Computed values

a-In-Zn-O (cation ratio In:Zn = 1:2), O atom (bonded to 2 In and 2 Zn; 3.58 Å from the defect) at an O vacancy holding two H (charge +2; as one H on metal and a hydroxyl; the missing O was bonded to 1 In and 3 Zn; nearest metals Zn at 1.9 Å, Zn at 2.0 Å, In at 2.2 Å, Zn at 2.2 Å and Zn at 2.8 Å) | HSE06 on r²SCAN geometries (remark: such values missed their lab check; a learned potential made the glass) | quadrupole coupling C_Q of ¹⁷O: -3.20 MHz